Within r2SCAN on PBEsol geometries, Rh-site Mn impurity at the edge dislocation (b = 1/2⟨110⟩) in cubic Rh (No. 225) (Burgers vector 1/2⟨110⟩, line along ⟨112⟩, glide plane (111), one defect per 9.3 Å of line) (remark: this method missed its lab check in other metals) is found to have a binding energy to the dislocation (positive = attractive) of 0.14 eV.